Computed values

Crystal, System, Theory, Remark, Result
"HfCp(NMe2)3 adsorbed on dried amorphous SiO2, with strained, exposed Si and 1.4 free OH per nm²", associative (non-dissociative) adsorption at 0.69 nm⁻², r2SCAN+rVV10, "partly dissociated, with a bond stretched by over 18%; one small patch, and a learned potential made the glass; the surface is metastable, as it has a lower form", deformation energy of the surface 3.77 eV; deformation energy of the adsorbate 2.93 eV; interaction energy of the deformed adsorbate and surface -10.25 eV; nonlocal dispersion term of the adsorption energy -0.81 eV
H2 on hydroxylated bixbyite In2O3(111) with 3.4 bridging OH per nm², associative (non-dissociative) adsorption at 0.56 nm⁻², r2SCAN+rVV10, -, deformation energy of the surface 0.00 eV; deformation energy of the adsorbate 0.00 eV; interaction energy of the deformed adsorbate and surface -0.12 eV; nonlocal dispersion term of the adsorption energy -0.05 eV; zero-point energy change on adsorption 0.07 eV; highest harmonic wavenumber of the adsorbate 4312 cm-1
"InCl3 adsorbed on hydroxylated m-ZrO2(-111), 4.5 bridging OH nm⁻²", associative (non-dissociative) adsorption at 0.75 nm⁻², r2SCAN+rVV10, a bond of the surface opens, deformation energy of the surface 1.35 eV; deformation energy of the adsorbate 1.09 eV; interaction energy of the deformed adsorbate and surface -5.56 eV; nonlocal dispersion term of the adsorption energy -0.45 eV; zero-point energy change on adsorption 0.03 eV; highest harmonic wavenumber of the adsorbate 347 cm-1
"O3/Rh(111), clean surface", associative (non-dissociative) adsorption at 1.01 nm⁻², r2SCAN+rVV10, "at best metastable, as a reacted form is lower in r2SCAN+rVV10", deformation energy of the surface 0.11 eV; deformation energy of the adsorbate 1.42 eV; interaction energy of the deformed adsorbate and surface -4.70 eV; nonlocal dispersion term of the adsorption energy -0.28 eV; zero-point energy change on adsorption 0.00 eV; highest harmonic wavenumber of the adsorbate 722 cm-1
SiBr4 adsorbed on OH-terminated amorphous HfO2 (6.7 OH nm⁻²), associative (non-dissociative) adsorption at 0.84 nm⁻², r2SCAN+rVV10, "one small patch, and a learned potential made the glass; at best metastable, as a reacted form is lower in r2SCAN+rVV10", deformation energy of the surface 2.13 eV; deformation energy of the adsorbate 3.23 eV; interaction energy of the deformed adsorbate and surface -6.96 eV; nonlocal dispersion term of the adsorption energy -0.58 eV; zero-point energy change on adsorption 0.02 eV; highest harmonic wavenumber of the adsorbate 652 cm-1
"TiCp2Me2 adsorbed on hydroxylated α-Al2O3(0001), with 15.3 bridging OH per nm²", "coverage 0.73 per nm², intact", r2SCAN+rVV10, -, deformation energy of the surface 0.02 eV; deformation energy of the adsorbate 0.02 eV; interaction energy of the deformed adsorbate and surface -0.90 eV; nonlocal dispersion term of the adsorption energy -0.51 eV
"CF4 on θ = 0.5 ML O (threefold hollows, 2×1) on W(110)", associative (non-dissociative) adsorption at 0.88 nm⁻², r2SCAN+rVV10, -, deformation energy of the surface 0.00 eV; deformation energy of the adsorbate 0.00 eV; interaction energy of the deformed adsorbate and surface -0.26 eV; nonlocal dispersion term of the adsorption energy -0.19 eV; zero-point energy change on adsorption 0.01 eV; highest harmonic wavenumber of the adsorbate 1245 cm-1
WCl5 adsorbed on the Ir(111)(2×2)-O surface with O in fcc hollows at 1/4 ML, associative (non-dissociative) adsorption at 0.98 nm⁻², r2SCAN+rVV10, a bond of the surface opens, deformation energy of the surface 2.05 eV; deformation energy of the adsorbate 1.71 eV; interaction energy of the deformed adsorbate and surface -7.24 eV; nonlocal dispersion term of the adsorption energy -0.73 eV; zero-point energy change on adsorption 0.04 eV; highest harmonic wavenumber of the adsorbate 395 cm-1
ZnEt2 adsorbed on bare β-Si3N4(0001), associative (non-dissociative) adsorption at 0.67 nm⁻², r2SCAN+rVV10, "the surface is metastable, as it has a lower form; at best metastable, as a reacted form is lower in r2SCAN+rVV10", deformation energy of the surface 0.12 eV; deformation energy of the adsorbate 0.19 eV; interaction energy of the deformed adsorbate and surface -1.02 eV; nonlocal dispersion term of the adsorption energy -0.23 eV
"PH3 adsorbed on Ge(100)-(2×1), with one Cl on each dimer atom", "coverage 0.78 per nm², intact", r2SCAN+rVV10, -, deformation energy of the surface 0.00 eV; deformation energy of the adsorbate 0.00 eV; interaction energy of the deformed adsorbate and surface -0.15 eV; nonlocal dispersion term of the adsorption energy -0.10 eV; zero-point energy change on adsorption 0.03 eV; highest harmonic wavenumber of the adsorbate 2408 cm-1
SiH4 on the TiN(111) surface with a full monolayer of O substituting for the next N layer, associative (non-dissociative) adsorption at 1.08 nm⁻², r2SCAN+rVV10, an idealized termination, deformation energy of the surface 0.00 eV; deformation energy of the adsorbate 0.00 eV; interaction energy of the deformed adsorbate and surface -0.21 eV; nonlocal dispersion term of the adsorption energy -0.15 eV; zero-point energy change on adsorption 0.03 eV; highest harmonic wavenumber of the adsorbate 2234 cm-1
HBr on θ-TaN(0001) with a full NH layer in place of the next N layer, associative (non-dissociative) adsorption at 1.12 nm⁻², r2SCAN+rVV10, "an idealized termination; at best metastable, as a reacted form is lower in r2SCAN+rVV10", deformation energy of the surface 0.07 eV; deformation energy of the adsorbate 0.03 eV; interaction energy of the deformed adsorbate and surface -0.51 eV; nonlocal dispersion term of the adsorption energy -0.17 eV; zero-point energy change on adsorption 0.03 eV; highest harmonic wavenumber of the adsorbate 2095 cm-1
WOCl4/C54-TiSi2(001) adsorption system with a bare substrate, associative (non-dissociative) adsorption at 0.64 nm⁻², r2SCAN+rVV10, "the thin slab distorts; the surface is metastable, as it has a lower form", deformation energy of the surface 0.68 eV; deformation energy of the adsorbate 4.58 eV; interaction energy of the deformed adsorbate and surface -11.22 eV; nonlocal dispersion term of the adsorption energy -0.66 eV; zero-point energy change on adsorption 0.00 eV; highest harmonic wavenumber of the adsorbate 672 cm-1
hydroxylated anatase TiO2(001) (4.7 terminal OH per nm²) with adsorbed WCl5, associative (non-dissociative) adsorption at 0.78 nm⁻², r2SCAN+rVV10, the real surface's reconstruction is left out; a bond of the surface opens, deformation energy of the surface 3.25 eV; deformation energy of the adsorbate 1.66 eV; interaction energy of the deformed adsorbate and surface -6.93 eV; nonlocal dispersion term of the adsorption energy -0.53 eV; zero-point energy change on adsorption 0.02 eV; highest harmonic wavenumber of the adsorbate 383 cm-1
"SiMe3(OMe) adsorbed on bare NiSi(010), in the setting Pnma, whose b is the shortest axis", associative (non-dissociative) adsorption at 0.89 nm⁻², r2SCAN+rVV10, "the thin slab distorts; the surface is metastable, as it has a lower form", deformation energy of the surface 0.03 eV; deformation energy of the adsorbate 0.27 eV; interaction energy of the deformed adsorbate and surface -1.38 eV; nonlocal dispersion term of the adsorption energy -0.52 eV
atomic H adsorbed on bare InP(110), coverage 0.68 per nm², r2SCAN+rVV10, -, deformation energy of the surface 1.25 eV; interaction energy of the deformed adsorbate and surface -3.33 eV; nonlocal dispersion term of the adsorption energy -0.01 eV; zero-point energy change on adsorption 0.22 eV; highest harmonic wavenumber of the adsorbate 2351 cm-1
HfCp(NMe2)3 adsorbed on bare RuO2(110), associative (non-dissociative) adsorption at 0.85 nm⁻², r2SCAN+rVV10, "the slab's magnetism is unchecked; the slab's magnetism is probably much exaggerated; at best metastable, as a reacted form is lower in r2SCAN+rVV10", deformation energy of the surface 0.96 eV; deformation energy of the adsorbate 4.23 eV; interaction energy of the deformed adsorbate and surface -7.78 eV; nonlocal dispersion term of the adsorption energy -1.31 eV
B(OEt)3 adsorbed on bare Cu(111), associative (non-dissociative) adsorption at 0.67 nm⁻², r2SCAN+rVV10, -, deformation energy of the surface 0.00 eV; deformation energy of the adsorbate 0.06 eV; interaction energy of the deformed adsorbate and surface -1.16 eV; nonlocal dispersion term of the adsorption energy -0.70 eV
"HfCl4 adsorbed on Si(111), with one H on each top Si atom", "coverage 0.87 per nm², intact", r2SCAN+rVV10, -, deformation energy of the surface 0.01 eV; deformation energy of the adsorbate 0.05 eV; interaction energy of the deformed adsorbate and surface -0.41 eV; nonlocal dispersion term of the adsorption energy -0.29 eV; zero-point energy change on adsorption 0.01 eV; highest harmonic wavenumber of the adsorbate 393 cm-1
"O3/Ni(111), clean surface", associative (non-dissociative) adsorption at 1.20 nm⁻², r2SCAN+rVV10, "a lower site may have been missed; at best metastable, as a reacted form is lower in r2SCAN+rVV10", deformation energy of the surface 0.25 eV; deformation energy of the adsorbate 1.49 eV; interaction energy of the deformed adsorbate and surface -5.33 eV; nonlocal dispersion term of the adsorption energy -0.25 eV; zero-point energy change on adsorption 0.01 eV; highest harmonic wavenumber of the adsorbate 751 cm-1
"N2O on 1L h-BN, free-standing", associative (non-dissociative) adsorption at 0.74 nm⁻², r2SCAN+rVV10, -, deformation energy of the surface 0.00 eV; deformation energy of the adsorbate 0.00 eV; interaction energy of the deformed adsorbate and surface -0.18 eV; nonlocal dispersion term of the adsorption energy -0.11 eV; zero-point energy change on adsorption 0.01 eV; highest harmonic wavenumber of the adsorbate 2336 cm-1
BuSH adsorbed on bare α-MoO3(010), "coverage 0.77 per nm², intact", r2SCAN+rVV10, "the gap nearly closes, so it's sensitive to the cell and method", deformation energy of the surface 0.02 eV; deformation energy of the adsorbate 0.00 eV; interaction energy of the deformed adsorbate and surface -0.48 eV; nonlocal dispersion term of the adsorption energy -0.30 eV
SiH2(NHtBu)2 adsorbed on amorphous InGaZnO4 with 6.9 OH per nm², associative (non-dissociative) adsorption at 0.43 nm⁻², r2SCAN+rVV10, "one small patch, and a learned potential made the glass; the surface is metastable, as it has a lower form; a bond of the surface opens", deformation energy of the surface 2.14 eV; deformation energy of the adsorbate 2.48 eV; interaction energy of the deformed adsorbate and surface -6.31 eV; nonlocal dispersion term of the adsorption energy -0.62 eV
PCl3 adsorbed on the clean RuAl(110) surface, associative (non-dissociative) adsorption at 1.00 nm⁻², r2SCAN+rVV10, "at best metastable, as a reacted form is lower in r2SCAN+rVV10", deformation energy of the surface 0.11 eV; deformation energy of the adsorbate 0.26 eV; interaction energy of the deformed adsorbate and surface -3.07 eV; nonlocal dispersion term of the adsorption energy -0.44 eV; zero-point energy change on adsorption 0.02 eV; highest harmonic wavenumber of the adsorbate 519 cm-1